First-principles data

[DFT-PBEsol] Mg2SiGeP2As2 [P1], P1 order with 50% unlike pairs: energy measured from that of the C2 ordering with an unlike-pair fraction of 67% = 2.893 meV per atom